Simulation summary

Compound & Space group & Case & Method & Remark & Calculated band gap [eV] & observed \\
\hline
monoclinic SrSnS2 (1 1 0) surface & P2_1/m & 8.8 Å film & vdW-DF2 & - & 0.96 & - \\
tetragonal MnO & P4_2/mmc & - & LDA+U & - & 0.00 & MnO (Fm-3m): band gap = 3.6 eV (298 K) \\
orthorhombic LiSrAs (0 1 0) surface & Pnma & 11.2 Å film & sX-LDA & - & 1.21 & - \\
GeTe & - & (100) surface slab, about 12 Å thick, with Pb for the outermost Ge & PBEsol & - & 0.29 & - \\
monoclinic Ag8Sn3 & C2/m & - & PBEsol & - & 0.00 & - \\
monoclinic Co3In2O8 (1 1 0) surface & C2/m & 9.9 Å film & HSE06 & doubtful & 1.03 & - \\
tetragonal Zr2AgAl2 (1 0 0) surface & P4/mbm & 13.2 Å film & HISS & - & 0.00 & - \\
tetragonal ScZrRuCo (1 1 0) surface & P4mm & 9.0 Å film & r²SCAN & - & 0.00 & - \\
YFePdSi2 & I-4m2 & (100) surface, 11.8 Å film & HISS & - & 0.00 & - \\
rhombohedral MgHfAs2 (11-20) surface & R-3m & 7.6 Å film & HISS+SOC & - & 1.01 & - \\
rhombohedral BaPtGa2 (11-20) surface & R-3m & 4.3 Å film & HSE06 & - & 0.00 & - \\
orthorhombic Sn2Ge6Se6TeS & Imm2 & - & LAK & - & 0.47 & - \\
orthorhombic SnSi2Ge3C2 & Pmm2 & - & GFN1-xTB (tight binding) & - & 0.00 & - \\
Sb3As5Te6 & Pm & - & LDA & doubtful: it relaxed to a cell whose proportions differ from the given one's by over 8% & 0.00 & - \\
Ga2Al3O8 & C2/m & (100) surface, 9.0 Å film & OFR2 & - & 0.00 & - \\
YScInN3 & Pmmn & - & HSE06 & - & 2.26 & - \\
tetragonal ScZrZn2 (1 1 0) surface & P4/mmm & 9.2 Å film & HSEsol+SOC & - & 0.00 & - \\
tetragonal KInTe2 & I-42d & - & PBEsol & - & 1.14 & - \\
SrSiAs2O8 & C2/m & - & HSEsol & - & 5.45 & - \\
tetragonal V5MoMn4 & P4/mmm & - & HSE06 & - & 0.00 & - \\
tetragonal Zn2GeTe4 & I-42m & - & HSEsol & - & 1.30 & - \\
monoclinic Ti2Mo3 (1 0 0) surface & C2/m & 6.3 Å film & WC & - & 0.00 & - \\
Hf2CN & P4/nmm & (100) surface, 4.8 Å film & HSE06 & - & 0.00 & - \\
trigonal PdF3 (10-10) surface & P321 & 15.6 Å film & HSE06 & - & 0.00 & - \\
orthorhombic TiSn2 & Fddd & - & PBEsol & - & 0.00 & - \\
PtCoGe & P3m1 & - & HSE12s & - & 0.00 & - \\
tetragonal BeAg2I4 & I-42m & - & HISS & - & 4.04 & - \\
monoclinic Hf3Zr2Ti2N7 & C2/m & - & r2SCAN+SOC & - & 0.00 & - \\
monoclinic MoVTe4 & Cm & 2D form, 2 layers & HISS+SOC & - & 0.00 & - \\
orthorhombic MgZnS2 (1 1 0) surface & Pmn2_1 & 10.1 Å film & HSE03 & - & 3.65 & - \\
SrPt2CuSi2 & - & (10-10) surface slab, about 11 Å thick (on the ordered crystal's own axes) & HSE12 & - & 0.00 & - \\
monoclinic GaVO4 (0 0 1) surface & C2/m & 12.4 Å film & r²SCAN & - & 2.40 & - \\